{"formula": "Ti₆BSb₂", "sg": "P6̄2m", "xc": "DFT (LDA)", "formation energy [eV per atom]": -0.61}
{"formula": "Pd5Sn", "sg": "R32", "xc": "rSCAN", "formation energy [eV per atom]": -0.34}
{"formula": "CuIn2", "sg": "Fm-3m", "xc": "DFT-r2SCAN", "formation energy [eV per atom]": -0.07}
{"formula": "BaO₂", "sg": "Immm", "xc": "RPA@r2SCAN", "formation energy [eV per atom]": -2.07, "measured": "BaO2 (I4/mmm): formation enthalpy = -152.4 kcal/mol (291 K)"}
{"formula": "CsBH4", "sg": "F-43m", "xc": "DFT (LDA)", "formation energy [eV per atom]": -0.48, "measured": "CsBH4 (Fm-3m): formation enthalpy = -63 kcal/mol, or -0.455 eV/atom"}
{"formula": "corundum-type Ti2O3", "sg": "R-3c", "xc": "DFT (LDA)", "formation energy [eV per atom]": -3.34, "measured": "formation enthalpy = -1521 kJ/mol (trigonal, 298 K)"}
{"formula": "Sc3InAl2N6", "sg": "P3m1", "xc": "BLYP", "remark": "doubtful: it includes the strain energy of another functional's geometry", "formation energy [eV per atom]": -1.41}
{"formula": "HfNb₅Au₂", "sg": "P4̄m2", "xc": "DFT-PBEsol", "formation energy [eV per atom]": -0.18}
{"formula": "MgV2Te4", "sg": "C2/m", "xc": "DFT-r2SCAN", "formation energy [eV per atom]": -0.69}
{"formula": "h-WO₃", "sg": "P6/mmm", "xc": "DFT-r2SCAN", "formation energy [eV per atom]": -2.27, "measured": "WO3 (P21/c): formation enthalpy = -201.45 kcal/mol (298 K, yellow form)"}
{"formula": "HfNb₂Si₆", "sg": "C222", "xc": "MS1", "formation energy [eV per atom]": -0.40}
{"formula": "IrAuIn₂", "sg": "Fm3̄m", "xc": "DFT-HSE06", "remark": "doubtful: it includes the strain energy of another functional's geometry", "formation energy [eV per atom]": -0.06}
{"formula": "SrPbSSe", "sg": "R3m", "xc": "DFT-r2SCAN", "formation energy [eV per atom]": -1.53}
{"formula": "SbPO4", "sg": "Cmcm", "xc": "DFT-r2SCAN", "formation energy [eV per atom]": -1.97}
{"formula": "Cd3HgZn2S6", "sg": "P3m1", "xc": "PET-OMat-S (machine-learned potential)", "formation energy [eV per atom]": -0.59}
{"formula": "AlTlBi₂", "sg": "I4̄2d", "xc": "MS-B86bl", "formation energy [eV per atom]": 0.12}
{"formula": "Ce4Mn4Si3Ge", "sg": "I4mm", "xc": "PET-OMat-S (machine-learned potential)", "formation energy [eV per atom]": -0.51}
{"formula": "In2Al2N3Sb", "sg": "Cm", "xc": "DFT-PBEsol", "formation energy [eV per atom]": -0.19}
{"formula": "BaPtSn", "sg": "P6̄m2", "xc": "WC", "formation energy [eV per atom]": -0.76}
{"formula": "NbVW", "sg": "P3m1", "xc": "RPA@r2SCAN", "formation energy [eV per atom]": -0.01}
{"formula": "ordered LiCaBr₂.₅Cl₀.₅", "sg": "P1", "xc": "DFT-r2SCAN", "formation energy [eV per atom]": -2.22}
{"formula": "CuRh₃", "sg": "I4/mmm", "xc": "DFT-HSE06", "formation energy [eV per atom]": 0.02}
{"formula": "PtAl5", "sg": "P-3m1", "xc": "PET-OMat-S (machine-learned potential)", "formation energy [eV per atom]": -0.26}
{"formula": "Hf3N4", "sg": "R-3m", "xc": "DFT-PBEsol", "formation energy [eV per atom]": -1.67}